At the HSE06 hybrid DFT level, barium palladium oxide (BaPd2O4) (P21/m) shows a computed bandgap energy of 2.24 eV.
At the HSE06 hybrid DFT level, magnesium platinum silicide (Mg2Pt3Si) (R-3m) (at the lattice parameters of Mg2Ni3Si) shows a computed bandgap energy of 0.00 eV.
At the HSE06 hybrid DFT level, Sn2NbVO8F2 (Cm) shows a computed bandgap energy of 4.92 eV.
At the mBJ level, lead magnesium sulfide (Pb3MgS4) (Pmm2) shows a computed bandgap energy of 1.18 eV.
According to DFT-LDA, titanium cobalt nickel silicide (Ti4CoNi3Si4) (Pm) has a computed bandgap energy of 0.00 eV.
At the HSE06+D3 level, C6H4N2O (P21/c) shows a computed bandgap energy of 3.47 eV.
At the TASK level, the Ba-Au-Zn compound BaAu5Zn (I-4m2) shows a computed bandgap energy of 0.00 eV.
At the CAM-B3LYP+SOC level, strontium cadmium chromium oxide (SrCdCr2O8) (I-4m2) shows a computed bandgap energy of 6.99 eV.
According to MVS, silver manganese tin selenide (AgMnSnSe4) (Imma) has a computed bandgap energy of 0.00 eV.
At the DFT (PBEsol) level, the V-Pd compound VPd5 (Cmmm) shows a computed bandgap energy of 0.00 eV.
At the HSE06 hybrid DFT level, wolframite-type ScTaO4 (-2.4% [010] uniaxial strain) shows a computed bandgap energy of 5.73 eV.
At the r2SCAN meta-GGA level, the Co-Pt compound CoPt2 (I41/amd) (antiferromagnetic order between adjacent (110) planes) shows a computed bandgap energy of 0.00 eV.